Computed values

* MoAl4 (Cm), Bi-for-Al substitution (site 4 of 7), 1 in 24: PBEsol density of states within about 0.4 eV of the Fermi level 0.217 states/eV per atom
* W-Mo compound WMo₃ (#10), Ta_W, 1 in 8: r2SCAN density of states within about 0.4 eV of the Fermi level 0.548 states/eV per atom
* iridium(IV) oxide (#205): PBEsol density of states within about 0.4 eV of the Fermi level 0.608 states/eV per atom
* Ir-In compound IrIn₆ (#123): r2SCAN+SOC density of states within about 0.4 eV of the Fermi level 0.436 states/eV per atom
* Ba₂SnBiO₆ (barium tin bismuth oxide) (#225): PBEsol density of states within about 0.4 eV of the Fermi level 0.107 states/eV per atom, shear modulus (Hill average) 77.32 GPa, Young's modulus (Hill average) 194.4 GPa, elastic constant C11 262.6 GPa, elastic constant C12 68.78 GPa, elastic constant C44 66.45 GPa
* Ca₂AgCu₄As₃ (calcium silver copper arsenide) (#115), neutral Cu_As (4-fold site), 30-atom cell: AM05 density of states within about 0.4 eV of the Fermi level 0.301 states/eV per atom
* half-Heusler MgNiSb, Cd_Mg, 25% Cd: SG4 density of states within about 0.4 eV of the Fermi level 0.485 states/eV per atom
* Zr₂Ti₆Si₇Ge (#8): LDA density of states within about 0.4 eV of the Fermi level 0.409 states/eV per atom
* Sr2Pt3Sn (R-3m), neutral Pt interstitial, 24-atom cell: r2SCAN density of states within about 0.4 eV of the Fermi level 0.402 states/eV per atom
* Hf-W compound HfW₂ (#194): HSE06 density of states within about 0.4 eV of the Fermi level 0.354 states/eV per atom
* Zr-Pd-In compound Zr₃Pd₂In (#123): r2SCAN density of states within about 0.4 eV of the Fermi level 0.858 states/eV per atom
* Ca-Mg-Au-Ga compound Ca₂MgAu₄Ga₃ (#115): r2SCAN+SOC density of states within about 0.4 eV of the Fermi level 0.434 states/eV per atom
* Mo-Pd-Al compound MoPd₆Al (#123): LDA density of states within about 0.4 eV of the Fermi level 0.742 states/eV per atom, largest spin moment on one atom 0.002 μB
* Sr-Ir-In compound SrIrIn₄ (#51): PBEsol density of states within about 0.4 eV of the Fermi level 0.299 states/eV per atom
* Ca-Ru-Zn compound Ca₂RuZn₃ (#166), Sr_Ca, 1 in 8: BEEF-vdW density of states within about 0.4 eV of the Fermi level 0.553 states/eV per atom
* Y2Ir4Ge3Si (P-4m2), neutral Ir vacancy (site 1 of 3), 30-atom cell: N12 density of states within about 0.4 eV of the Fermi level 0.526 states/eV per atom
* Zr-Cu-Sn compound ZrCuSn (#62): LDA density of states within about 0.4 eV of the Fermi level 0.473 states/eV per atom
* Ta-Nb-Ru-Rh compound TaNbRu₄Rh₂ (#123), Ti_Nb, 1 in 4: PBEsol density of states within about 0.4 eV of the Fermi level 0.968 states/eV per atom
* HfWN₂ (hafnium tungsten nitride) (#174), Mo_W (3-fold site), 16.7% Mo: BLYP density of states within about 0.4 eV of the Fermi level 0.167 states/eV per atom
* α-Sn (Fd-3m), Nb substituting for Sn, 1 in 32: r2SCAN density of states within about 0.4 eV of the Fermi level 0.227 states/eV per atom
* Pd₆BiO₈ (palladium bismuth oxide) (#225), neutral V_O, 30-atom cell: r2SCAN density of states within about 0.4 eV of the Fermi level 0.216 states/eV per atom
* Sr₂Cu₄GeAs₃ (#115), neutral Asᵢ, 30-atom cell: HSE06 density of states within about 0.4 eV of the Fermi level 0.264 states/eV per atom
* Ti₅P₃ (titanium phosphide) (#193), neutral Hᵢ, 32-atom cell: PBEsol density of states within about 0.4 eV of the Fermi level 0.840 states/eV per atom
* CsCl-type PdAl, Au_Pd, 1 in 16: r2SCAN density of states within about 0.4 eV of the Fermi level 0.313 states/eV per atom
* 6R-TaS2 (R3m), Si substituting for S (site 3 of 4), 1 in 16: vdW-DF2 (remark: doubtful: this method may have relaxed the cell to another structure than the given one) density of states within about 0.4 eV of the Fermi level 0.522 states/eV per atom
* TaWMo₂N₄ (tantalum tungsten molybdenum nitride) (#164), neutral V_Ta, 32-atom cell: PBEsol density of states within about 0.4 eV of the Fermi level 0.373 states/eV per atom
* A15 Cr₃Ir, Pb_Ir, 1 in 8: TM density of states within about 0.4 eV of the Fermi level 1.282 states/eV per atom
* Cm₃CdO₄ (#166), neutral Cm_Cd, 32-atom cell: PBEsol (remark: doubtful) density of states within about 0.4 eV of the Fermi level 0.530 states/eV per atom, spin polarisation near the Fermi level -1.15 %
* yttrium disilicide (#191), Pt_Si, 1 in 16: r2SCAN+SOC density of states within about 0.4 eV of the Fermi level 0.408 states/eV per atom
* ScCoBN (#129), Bi_Sc, 1 in 8: HSE06 density of states within about 0.4 eV of the Fermi level 0.124 states/eV per atom
* Hf₃TiC₄ (hafnium titanium carbide) (#12): PBEsol density of states within about 0.4 eV of the Fermi level 0.157 states/eV per atom
* Zr₂TiVTe₈ (zirconium titanium vanadium telluride) (#12): r2SCAN+rVV10 density of states within about 0.4 eV of the Fermi level 0.394 states/eV per atom, spin polarisation near the Fermi level 37.19 %, largest spin moment on one atom 1.777 μB